Computed values

Task: estimate the r2SCAN meta-GGA result for Ga2Ru2Y (space group #139).
Answer: Y 4d partial density of states at the Fermi level per eV per Y atom 0.28, Ru 4d partial density of states at the Fermi level per eV per Ru atom 0.67, Ga 4s partial density of states at the Fermi level per eV per Ga atom 0.024 and Ga 4p partial density of states at the Fermi level per eV per Ga atom 0.23

Q: What does r2SCAN meta-GGA give for InPd8Ca3 (space group #160)?
A: The Ca 3d partial density of states at the Fermi level per eV per Ca atom is 0.11, the Pd 4d partial density of states at the Fermi level per eV per Pd atom is 0.46, the In 5s partial density of states at the Fermi level per eV per In atom is 0.047 and the In 5p partial density of states at the Fermi level per eV per In atom is 0.19.

Task: estimate the r2SCAN meta-GGA result for Cr5GeB2 (space group #140).
Answer: Cr 3d partial density of states at the Fermi level per eV per Cr atom 0.40, Ge 4s partial density of states at the Fermi level per eV per Ge atom 0.016, Ge 4p partial density of states at the Fermi level per eV per Ge atom 0.082 and B 2p partial density of states at the Fermi level per eV per B atom 0.034

Task: estimate the r2SCAN meta-GGA result for Sn2PtRhSr (space group #129).
Answer: Sr 4d partial density of states at the Fermi level per eV per Sr atom 0.39, Rh 4d partial density of states at the Fermi level per eV per Rh atom 0.34, Pt 5d partial density of states at the Fermi level per eV per Pt atom 0.23, Sn 5s partial density of states at the Fermi level per eV per Sn atom 0.038 and Sn 5p partial density of states at the Fermi level per eV per Sn atom 0.39

Task: estimate the r2SCAN meta-GGA result for BaCa2Zn2Ge2 (space group R-3m).
Answer: Ba 5d partial density of states at the Fermi level per eV per Ba atom 0.98, Ca 3d partial density of states at the Fermi level per eV per Ca atom 0.28, Zn 3d partial density of states at the Fermi level per eV per Zn atom 0.009, Ge 4s partial density of states at the Fermi level per eV per Ge atom 0.039 and Ge 4p partial density of states at the Fermi level per eV per Ge atom 0.17

Task: estimate the r2SCAN meta-GGA result for Sn2Au2La3 (space group #12).
Answer: La 5d partial density of states at the Fermi level per eV per La atom 1.12, La 4f partial density of states at the Fermi level per eV per La atom 0.10, Au 5d partial density of states at the Fermi level per eV per Au atom 0.079, Sn 5s partial density of states at the Fermi level per eV per Sn atom 0.036 and Sn 5p partial density of states at the Fermi level per eV per Sn atom 0.44

Task: estimate the r2SCAN meta-GGA result for AlPtFeTi (space group #216).
Answer: Ti 3d partial density of states at the Fermi level per eV per Ti atom 0.35, Fe 3d partial density of states at the Fermi level per eV per Fe atom 0.45, Pt 5d partial density of states at the Fermi level per eV per Pt atom 0.15 and Al 3p partial density of states at the Fermi level per eV per Al atom 0.15

Task: estimate the r2SCAN meta-GGA result for Ir2Pu (space group #227).
Answer: Pu 6d partial density of states at the Fermi level per eV per Pu atom 0.35, Pu 5f partial density of states at the Fermi level per eV per Pu atom 2.14 and Ir 5d partial density of states at the Fermi level per eV per Ir atom 0.49

Q: What does r2SCAN+rVV10 give for IrLa6P2Se3 (space group #12)?
A: The La 5d partial density of states at the Fermi level per eV per La atom is 0.68, the La 4f partial density of states at the Fermi level per eV per La atom is 0.071, the Ir 5d partial density of states at the Fermi level per eV per Ir atom is 0.18, the P 3p partial density of states at the Fermi level per eV per P atom is 0.070 and the Se 4p partial density of states at the Fermi level per eV per Se atom is 0.049.

Q: What does r2SCAN meta-GGA give for BiMg3N (space group #12)?
A: The Bi 6s partial density of states at the Fermi level per eV per Bi atom is 0.022, the Bi 6p partial density of states at the Fermi level per eV per Bi atom is 0.26 and the N 2p partial density of states at the Fermi level per eV per N atom is 0.050.

Task: estimate the r2SCAN meta-GGA result for Cu3RuLa2Ge4 (space group #115).
Answer: La 5d partial density of states at the Fermi level per eV per La atom 0.61, La 4f partial density of states at the Fermi level per eV per La atom 0.084, Ru 4d partial density of states at the Fermi level per eV per Ru atom 0.95, Cu 3d partial density of states at the Fermi level per eV per Cu atom 0.12, Ge 4s partial density of states at the Fermi level per eV per Ge atom 0.044 and Ge 4p partial density of states at the Fermi level per eV per Ge atom 0.30

Task: estimate the r2SCAN meta-GGA result for Sn2Au4K (space group #120).
Answer: Au 5d partial density of states at the Fermi level per eV per Au atom 0.087, Sn 5s partial density of states at the Fermi level per eV per Sn atom 0.092 and Sn 5p partial density of states at the Fermi level per eV per Sn atom 0.54

Task: estimate the r2SCAN meta-GGA result for HgBa5 (space group #12).
Answer: Ba 5d partial density of states at the Fermi level per eV per Ba atom 0.88 and Hg 5d partial density of states at the Fermi level per eV per Hg atom 0.016

Task: estimate the r2SCAN meta-GGA result for PtY4 (space group #87).
Answer: Y 4d partial density of states at the Fermi level per eV per Y atom 0.55 and Pt 5d partial density of states at the Fermi level per eV per Pt atom 0.17

Task: estimate the r2SCAN meta-GGA result for Fe4VHf (space group #216).
Answer: Hf 5d partial density of states at the Fermi level per eV per Hf atom 0.69, V 3d partial density of states at the Fermi level per eV per V atom 1.22 and Fe 3d partial density of states at the Fermi level per eV per Fe atom 0.60

Q: What does r2SCAN meta-GGA give for Cu4RuY5 (space group #123)?
A: The Y 4d partial density of states at the Fermi level per eV per Y atom is 0.71, the Ru 4d partial density of states at the Fermi level per eV per Ru atom is 0.46 and the Cu 3d partial density of states at the Fermi level per eV per Cu atom is 0.096.

Task: estimate the r2SCAN meta-GGA result for InY4 (space group #12).
Answer: Y 4d partial density of states at the Fermi level per eV per Y atom 0.83, In 5s partial density of states at the Fermi level per eV per In atom 0.009 and In 5p partial density of states at the Fermi level per eV per In atom 0.22

Task: estimate the r2SCAN meta-GGA result for AlTh2Si2 (space group #71).
Answer: Th 6d partial density of states at the Fermi level per eV per Th atom 0.55, Th 5f partial density of states at the Fermi level per eV per Th atom 0.32, Al 3p partial density of states at the Fermi level per eV per Al atom 0.17 and Si 3p partial density of states at the Fermi level per eV per Si atom 0.17

Task: estimate the r2SCAN meta-GGA result for Zn3CrZr4 (space group #123).
Answer: Zr 4d partial density of states at the Fermi level per eV per Zr atom 0.62, Cr 3d partial density of states at the Fermi level per eV per Cr atom 0.93 and Zn 3d partial density of states at the Fermi level per eV per Zn atom 0.008

Task: estimate the r2SCAN meta-GGA result for NiCo3Y2As4 (space group #115).
Answer: Y 4d partial density of states at the Fermi level per eV per Y atom 0.37, Co 3d partial density of states at the Fermi level per eV per Co atom 0.52, Ni 3d partial density of states at the Fermi level per eV per Ni atom 0.30, As 4s partial density of states at the Fermi level per eV per As atom 0.029 and As 4p partial density of states at the Fermi level per eV per As atom 0.19

Task: estimate the r2SCAN meta-GGA result for TaPbSe2 (space group #187).
Answer: Pb 6s partial density of states at the Fermi level per eV per Pb atom 0.056, Pb 6p partial density of states at the Fermi level per eV per Pb atom 0.32, Ta 5d partial density of states at the Fermi level per eV per Ta atom 1.07 and Se 4p partial density of states at the Fermi level per eV per Se atom 0.12

Q: What does r2SCAN meta-GGA give for TiIrSi (space group Pnma)?
A: The Ti 3d partial density of states at the Fermi level per eV per Ti atom is 1.41, the Ir 5d partial density of states at the Fermi level per eV per Ir atom is 0.53 and the Si 3p partial density of states at the Fermi level per eV per Si atom is 0.19.

Task: estimate the r2SCAN+rVV10 result for Y2InTe4 (space group Fd-3m).
Answer: Y 4d partial density of states at the Fermi level per eV per Y atom 0.38, In 5s partial density of states at the Fermi level per eV per In atom 0.68, In 5p partial density of states at the Fermi level per eV per In atom 0.12, Te 5s partial density of states at the Fermi level per eV per Te atom 0.036 and Te 5p partial density of states at the Fermi level per eV per Te atom 0.16

Task: estimate the r2SCAN meta-GGA result for SbP2O6 (space group #63).
Answer: Sb 5s partial density of states at the Fermi level per eV per Sb atom 0.063, Sb 5p partial density of states at the Fermi level per eV per Sb atom 0.28, P 3p partial density of states at the Fermi level per eV per P atom 0.004 and O 2p partial density of states at the Fermi level per eV per O atom 0.011